Calculated properties

Li4CaBi2 (space group C2/m) | PBEsol | median energy of the optical transitions 2.876 eV
MoCu3Se4 (space group P-43m), neutral Se-on-Mo antisite, 32-atom cell, from the pure elements | r²SCAN+D3(BJ) | formation energy 2.17 eV
Nb2MnSi2 (space group P4/mbm), (100) surface, 12.6 Å film | PBEsol (remark: not the ground state) | work function 4.18 eV
Ni₂Co₆PtIr (space group Pm, No. 6) | PBEsol | formation energy 0.07 eV/atom
Zn₃Mg₄O₇ (space group Imm2, No. 44), N replacing O (site 4 of 7), 7.14% N | LC-ωPBE (remark: doubtful) | computed widest gap near the Fermi level 7.184 eV
ZrCo₂Si₂ (space group I4/mmm, No. 139), Ga replacing Zr, 1 in 5 | WC+SOC | density of states within about 0.4 eV of the Fermi level 0.593 states/eV per atom
Pt₂RuTa (space group P4/mmm, No. 123) | HSE06 | density of states within about 0.4 eV of the Fermi level 0.441 states/eV per atom
InGa4As4Sb (space group Imm2), Se substituting for Sb, 1 in 5 | PBEsol | computed gap between filled and empty levels 0.000 eV
Mn₃Zr₃Ge₂Si (space group P6̄2m, No. 189), (101̄0)-oriented surface, 22.7 Å film | PBEsol | net magnetic moment 0.68 μB/atom
Ga₄Zn₃Mg₂ (space group Fmmm, No. 69), (110)-oriented surface, 4.4 Å film | r2SCAN (remark: doubtful: the cells may differ in a second way, such as a distortion that only some of them made, so their differences needn't come from the stated change) | work function 4.18 eV
MgZrO3 (space group R3c) | HSE06 | density 4.746 g/cm³ | mean distance to the nearest neighbour 2.038 Å | lattice constant a 5.279 Å | lattice constant c 14.22 Å | mean distance from Zr to its 3 nearest neighbours 2.036 Å
Nb₂MgS₄ (space group Pnnm, No. 58), (100)-oriented surface, 5.7 Å film | r²SCAN+SOC (remark: doubtful: it includes the strain energy of another functional's geometry) | surface energy 1.21 J/m2
LaIrPtSi2 (space group P4/nmm), (100) surface, 8.4 Å film | WC | density of states within about 0.2 eV of the Fermi level 0.611 states/eV per atom
CrN (space group I4/m, No. 87), W replacing Cr, 1 in 12 | HSE06 (remark: doubtful: the cells may differ in a second way, such as a distortion that only some of them made, so their differences needn't come from the stated change) | density of states within about 0.4 eV of the Fermi level 0.372 states/eV per atom
NbTa₂TiC₄ (space group P4/mmm, No. 123), neutral C vacancy (next to 1 Nb, 4 Ta and 1 Ti), 32-atom cell | r2SCAN | density of states within about 0.4 eV of the Fermi level 0.321 states/eV per atom
VWZr₂C₄ (space group R3m, No. 160), (112̄0)-oriented surface, 7.9 Å film | N12 | work function 3.24 eV
HfCs₂Br₄ClI (space group I4mm, No. 107) | r2SCAN (remark: doubtful) | mean electron effective mass 1.62 m_e
BiScSe₃ (space group P2₁/m, No. 11) | TASK | computed band gap 1.71 eV
AlYGe (space group I4/mmm, No. 139), neutral Ge on the Al site, 30-atom cell, from the pure elements | optB88-vdW (remark: doubtful: it includes the strain energy of another functional's geometry) | formation energy 0.58 eV
Ni₂La₃N₃SbP (space group Cmcm, No. 63) | r2SCAN | volume 17.1 Å³/atom
Zn₅FeSc₆ (space group Immm, No. 71), (001)-oriented surface, 13.7 Å film | HSE06 (remark: doubtful: it includes the strain energy of another functional's geometry) | surface energy 1.42 J/m2
CdZn4S2Te3 (space group Cm), neutral S vacancy (next to 4 Zn), 30-atom cell, from the pure elements | r2SCAN | formation energy 3.21 eV
wolframite-type MoMgO₄, Fe replacing Mo, 1 in 4 | MS0 (remark: doubtful: it includes the strain energy of another functional's geometry) | substitution energy 6.04 eV
GaCoRuMn (space group F4̄3m, No. 216) | HISS | net magnetic moment 1.32 μB/atom